rev-vdW-DF2 predicts that cyclo[C(CH₃)(SiH)CHCHCHCH] on ZrSi₂(021), Si-terminated, axes c < a < b has a shortest bond from adsorbate Si to surface Si of 2.42 Å, a shortest bond from adsorbate Si to surface Zr of 2.78 Å, a shortest bond from adsorbate C to surface Si of 1.97 Å, a longest C-C bond length within the adsorbate of 1.57 Å, a C-Si bond length within the adsorbate of 1.95 Å and a Si-H bond length within the adsorbate of 1.50 Å.
DD-RSH-CAM gives a Re-for-Ga substitution (ReGa) in ordered Ga₀.₈₇₅Al₀.₁₂₅As in No. 216 (an ordered alloy, on the 4a site with 4 As neighbours at a mean 2.46 Å) a distance from the Re atom to its nearest neighbour, As (charge +1) of 2.39 Å, a displacement of the Re atom from the lattice site (charge +1) of 0.03 Å, a distance from the Re atom to its nearest neighbour, As (charge 0) of 2.39 Å, a displacement of the Re atom from the lattice site (charge 0) of 0.02 Å, a distance from the Re atom to its nearest neighbour, As (charge -1) of 2.38 Å and a displacement of the Re atom from the lattice site (charge -1) of 0.09 Å.
LAK on r²SCAN geometries predicts that a Zn atom (bonded to 4 O; 3.71 Å from the defect) at an O vacancy with one H 3.6 Å away (charge -1; as H on metal; the missing O was bonded to 2 In and 2 Zn; the metals nearest to the vacant site are In at 1.8 Å, In at 2.1 Å, Zn at 2.3 Å, Zn at 2.4 Å and In at 3.5 Å) in amorphous mixed oxide of indium, gallium and zinc in the atomic proportions 1:1:4 (remark: such values missed their lab check; a learned potential made the glass; it may ionize in a larger cell; metals trap two of the electrons, and in HSE06 such forms are almost never as stable as charge +1) has a quadrupole coupling C_Q of ⁶⁷Zn of 28.1 MHz.
r²SCAN on HSE06 geometries predicts that a Co-for-Al substitution (CoAl) in alpha-Al₂O₃ in No. 167 (charge +1, spin 1/2, about C3 symmetry, nucleus: O with 1 Co at 1.86 Å and 3 Al at 1.88 to 2.04 Å, 1.86 Å from the atom with the most spin, mean of 3 alike) (remark: in a test radical the isotropic part was over 25% off the all-electron value) has an isotropic ¹⁷O hyperfine coupling a of -6.60 MHz and an axial ¹⁷O hyperfine coupling b (A∥ = a + 2b) of -10.7 MHz.
TASK on r²SCAN geometries predicts that F-43m AlSb containing 2.7×10²⁰ cm⁻³ of Ge_Al defects (1.56% of Al sites) (periodic array of neutral dopants, at the undoped r2SCAN+rVV10 lattice, no spin-orbit coupling) (remark: not checked against measurements) has a shift of the valence band edge on doping (aligned at the host's cores) of -0.006 eV, a spectral weight kept by the valence band edge of 100 %, a share of the valence band edge on Ge of 0.3 %, a spin splitting of the valence band edge (minority minus majority) of 0.008 eV, a shift of the conduction band edge on doping (aligned at the host's cores) of 0.001 eV and a spectral weight kept by the conduction band edge of 95 %.
DFT (r2SCAN) gives Ru in No. 194 (in shear on (0001) along [2-1-10], other stresses relaxed) a volume change (at 1.4% shear strain) of 0.0 %, a volume change (at 3.5% shear strain) of 0.1 % and a volume change (at 7% shear strain) of 0.3 %.
transition-state theory on RPBE//r²SCAN+rVV10 gives the etch step F2(g) → 2 F (together on a further Si), with the surface's Si-Si and Si-H parted, and Si-H formed (the first reaction of F2 near the Si-Si dimer bond of (*Si)2(*SiH)SiF) on Si(100)-(2×1):H with one H on each dimer atom (1.18 nm² cell) (remark: r2SCAN+rVV10 missed its lab check on barriers; another bond may react more easily; the saddle may be that of another motion) a log10 of the rate of crossing the barrier in s⁻¹ (from the gas at 1 Torr, per free site, 25 °C) of 1.6, a log10 of the rate of crossing the barrier in s⁻¹ (from the gas at 1 Torr, per free site, 250 °C) of 2.5 and a log10 of the rate of crossing the barrier in s⁻¹ (from the gas at 1 Torr, per free site, 600 °C) of 3.2.
r²SCAN+rVV10 predicts that a surface N atom (bonded to 3 Al, and to C of the adsorbate; 0.2 Å above the adsorbate-free surface's top heavy atom) beside intact adsorbed hexafluoroacetylacetone (enol) on clean AlN(101̄0) (coverage 1.08 per nm²) (remark: at best metastable, as a reacted form is lower) has a shortest bond length N-Al of 1.94 Å, a longest bond length N-Al of 2.01 Å and a bond length N-C (to the adsorbate) of 1.50 Å.